DFT results

compound	symmetry	method	me* [m_e]
Li₂Mg₂Si₄O₁₁	P-1	r²SCAN	0.50
Mn₂HfS₄	P4₁22	r²SCAN	0.41
calcite-type AlBO₃	-	r²SCAN	1.00
Cd3PI2Cl	Pm	r2SCAN+rVV10	0.25